NbCo2Zn (P4/mmm) | r²SCAN | density of states at the Fermi level 0.49 per eV per atom
Ag<sub>2</sub>Zn(CO<sub>3</sub>)<sub>2</sub> (R-3) | r²SCAN | formation enthalpy -1.14 eV/atom
Tl<sub>5</sub>AsS<sub>4</sub> (C2/m) | r²SCAN+rVV10 | minimum arsenic–sulfur bond distance d<sub>min</sub> 2.61 angstrom | minimum thallium–sulfur bond distance d<sub>min</sub> 2.82 angstrom
Fe-Sn compound Fe<sub>5</sub>Sn (C2/m) | r²SCAN | partial DOS of Fe 3d states at E<sub>F</sub> per eV and Fe atom 0.44 | partial DOS of Sn 5s states at E<sub>F</sub> per eV and Sn atom 0.034 | partial DOS of Sn 5p states at E<sub>F</sub> per eV and Sn atom 0.26
Cs2H2Cl3F (Fmm2) | r²SCAN+rVV10 | m*<sub>DOS</sub> (electrons) 0.48 mₑ | electron effective density of states (Nc) at 300 K 8.4e+18 cm^-3 | energy separation between the two lowest conduction bands 0.75 eV | hole effective mass 1.8 mₑ | density-of-states mass m<sub>d</sub>* for holes 4.0 mₑ | effective valence band density of states (300 K) 2e+20 cm^-3
Hf-Ti-Mn compound HfTi<sub>3</sub>Mn<sub>4</sub> (P4/mmm) | r²SCAN | Mn quadrupolar coupling magnitude 3.62 MHz | highest pure quadrupole resonance frequency of manganese 1.04 MHz
sodium strontium neptunium fluoride Na<sub>2</sub>SrNpF<sub>8</sub> (I-4m2) | r²SCAN | minimum neptunium–fluorine bond distance d<sub>min</sub> 2.28 angstrom | minimum sodium–fluorine bond distance d<sub>min</sub> 2.45 angstrom | minimum strontium–fluorine bond distance d<sub>min</sub> 2.47 angstrom
YTi4Ir5 (P4/mmm) | r²SCAN | average Bader charge of Y 1.61 e | average Bader charge of Ti 1.58 e | average Bader charge of Ir -1.58 e
manganese iridium germanide MnIrGe (Pnma) | r²SCAN | atomic volume 15.2 Å³/atom
C16H17ClO2Sn (Cc) | r²SCAN+rVV10 | electron effective mass at 8° from c* 6.4 mₑ | electron effective mass along b 6.5 mₑ | electron m* at 8° relative to the a axis 10 mₑ
Ni-Cu-Al compound Ni<sub>3</sub>CuAl<sub>2</sub> (Cmmm) | r²SCAN | unscreened Drude plasma energy 4.56 eV | lowest of the three principal unscreened plasma energies 3.35 eV | lowest plasmon frequency 19.08 eV | localized surface plasmon resonance quality factor −ε<sub>1</sub>/ε<sub>2</sub> at 633 nm 0.46 | opaque-surface solar absorptance α<sub>sol</sub> 39 % | visible light transmittance of a 10 nm film 31 %
Ag<sub>5</sub>VS<sub>4</sub>F<sub>2</sub> (Amm2) | r²SCAN | average electron effective mass 0.96 mₑ
Zr-Cr compound ZrCr<sub>2</sub> (Cmcm) | r²SCAN | L* (CIELAB colour) 80 | CIELAB a* -3 | yellowness (b*) 4 | C*<sub>ab</sub> 5
Sm5Ge3C (P63/mcm) | r²SCAN | carbon 2p band centre (filled states only, Fermi level at zero) -1.49 eV
CsB<sub>3</sub>O<sub>5</sub> (P2<sub>1</sub>2<sub>1</sub>2<sub>1</sub>) | r²SCAN | average atomic basin volume of cesium from Bader analysis 37.2 Å^3 | average atomic basin volume of boron from Bader analysis 1.5 Å^3 | average atomic basin volume of oxygen from Bader analysis 16.2 Å^3
Mn(C4H4N2)2(SeCN)2 (C2/m) | r²SCAN+rVV10 | electron effective mass along b 1.6 mₑ | electron mass in a direction 13° away from the perpendicular to the b–c plane 12 mₑ | conduction-band effective mass at 13° from the c axis 28 mₑ
Fe-Pd-Al compound FePdAl<sub>2</sub> (P4/mmm) | r²SCAN | mean atomic spin moment of iron including its induced spin density 1.07 μ_B
palladium aluminum antimonide Pd<sub>12</sub>Al<sub>3</sub>Sb (P4/mmm) | r²SCAN | volume-specific absorption cross-section σ<sub>abs</sub>/V of a small sphere in H₂O (400–700 nm) 13 μm²/μm³ | volume-specific absorption cross-section σ<sub>abs</sub>/V of a small sphere in H₂O (700–1350 nm) 3.7 μm²/μm³
LaSeF (P-6m2) | r²SCAN + SOC | spin-orbit split-off energy 0.44 eV | valence-band spin splitting 0.00 meV | conduction-band spin splitting 0.00 meV
Sr-Mg-Ag-Au compound SrMgAg<sub>2</sub>Au<sub>4</sub> (R-3m) | r²SCAN | partial DOS of Sr 4d states at E<sub>F</sub> per eV and Sr atom 0.55 | partial DOS of Ag 4d states at E<sub>F</sub> per eV and Ag atom 0.046 | partial DOS of Au 5d states at E<sub>F</sub> per eV and Au atom 0.049
Sr2Ir3ZnSn4 (P-4m2) | r²SCAN | tin 5p occupation number per atom 3.0 | tin 5p band centre (filled states only, Fermi level at zero) -3.24 eV
Sr-Ir-In compound SrIrIn<sub>5</sub> (P4/mmm) | r²SCAN | unscreened Drude plasma energy 4.83 eV | lowest of the three principal unscreened plasma energies 4.53 eV | lowest plasmon frequency 11.76 eV | localized surface plasmon resonance quality factor −ε<sub>1</sub>/ε<sub>2</sub> at 633 nm 0.32 | opaque-surface solar absorptance α<sub>sol</sub> 36 % | visible light transmittance of a 10 nm film 21 %
Rb2PbBr6 (Fm-3m) | HSE | calculated energy band gap 0.99 eV
cesium terbium cadmium telluride CsTbCdTe<sub>3</sub> (Cmcm) | r²SCAN+rVV10 | centroid of the occupied Te 5s PDOS (E<sub>VBM</sub> = 0) -10.48 eV | tellurium 5p occupation number per atom 4.9 | centroid of the occupied Te 5p PDOS (E<sub>VBM</sub> = 0) -1.80 eV
Zr2TiO6 (P42/mnm) | r²SCAN shifted to the HSE06 gap | long-wavelength refractive index 2.18 | electronic dielectric constant 4.73 | refractive index n (λ = 589 nm) 2.24 | optical anisotropy Δn in the long-wavelength limit 0.118 | birefringence Δn at 589 nm 0.123 | reciprocal dispersive power 26
La-Pt-Al compound La<sub>4</sub>PtAl<sub>12</sub> (Im-3m) | r²SCAN | lanthanum 5d occupation number per atom 2.7 | lanthanum 5d band centre (filled states only, Fermi level at zero) -2.34 eV | lanthanum 4f occupation number per atom 0.1 | lanthanum 4f band centre (filled states only, Fermi level at zero) -1.42 eV | platinum 5d occupation number per atom 9.0 | platinum 5d band centre (filled states only, Fermi level at zero) -3.98 eV
lanthanum palladium sulfide La<sub>4</sub>PdS<sub>7</sub> (C2/m) | r²SCAN | K/μ 2.72 | v<sub>l</sub> 4.50 km s⁻¹ | transverse wave speed c<sub>T</sub> 2.23 km s⁻¹ | Debye sound velocity v<sub>D</sub> 2.51 km s⁻¹ | Θ<sub>D</sub> 256 K | minimal lattice thermal conductivity (k<sub>min</sub>) 0.58 W m⁻¹ K⁻¹
silver tin arsenide AgSn<sub>2</sub>As<sub>3</sub> (Cc) | r²SCAN+rVV10 | V<sub>zz</sub> at the Ag nucleus 3.28 ×10²¹ V/m² | EFG asymmetry parameter η at the Ag site 0.58
Li5Ca9(BO3)7F2 (P1) | r²SCAN | average Bader charge of Li 0.90 e | average Bader charge of Ca 1.62 e | average Bader charge of B 2.40 e | average Bader charge of O -1.62 e | average Bader charge of F -0.89 e
strontium iridium hydride Sr<sub>3</sub>Ir<sub>2</sub>H<sub>12</sub> (P-3m1) | r²SCAN | minimum iridium–hydrogen bond distance d<sub>min</sub> 1.66 angstrom | minimum strontium–hydrogen bond distance d<sub>min</sub> 2.58 angstrom
Ag<sub>3</sub>O<sub>2</sub>(CO<sub>3</sub>)<sub>2</sub> (P2<sub>1</sub>/c) | r²SCAN shifted to the HSE06 gap | n(589 nm) at 30° from the a axis 1.59 | n(589 nm) at 28° from c 2.55 | index of refraction for b-polarized light (589 nm) 2.83
Na6CrP4 (P63mc) | r²SCAN | V<sub>zz</sub> at the Cr nucleus -0.082 ×10²¹ V/m² | EFG asymmetry parameter η at the Cr site 0.00 | Cr quadrupolar coupling magnitude 0.299 MHz | highest pure quadrupole resonance frequency of chromium 0.149 MHz